harmonic transition-state theory on optB88-vdW//rev-vdW-DF2 predicts that *SiH₂N(CH₃)₂ → *N(CH₃)₂ + *SiH₂ on the Si-terminated (10-12) facet of TaSi₂ (remark: the same calculation in rev-vdW-DF2 missed its lab check on barriers; the barrier may be too low, as DFT didn't follow the whole path) has a decadic logarithm of the forward rate coefficient in s⁻¹ at 200 °C of 7.0, a decadic logarithm of the forward rate coefficient in s⁻¹ at 300 °C of 8.0, a decadic logarithm of the forward rate coefficient in s⁻¹ at 400 °C of 8.8 and a common logarithm of the rate constant of the back reaction in s⁻¹ per site, at 300 °C and unit coverages of 8.0. harmonic transition-state theory on r2SCAN+rVV10//rev-vdW-DF2 gives CHCHCHCHCHC dissociation into CHCHCHC and C₂H₂ on the Al-terminated (110) surface of γ-TiAl (remark: the same calculation in rev-vdW-DF2 missed its lab check on barriers; the slab's lower magnetic state isn't used) a decadic logarithm of the forward rate coefficient in s⁻¹ at 200 °C of 3.6, a decadic logarithm of the forward rate coefficient in s⁻¹ at 300 °C of 5.4, a decadic logarithm of the forward rate coefficient in s⁻¹ at 400 °C of 6.6 and a common logarithm of the rate constant of the back reaction in s⁻¹ per site, at 300 °C and unit coverages of -1.9.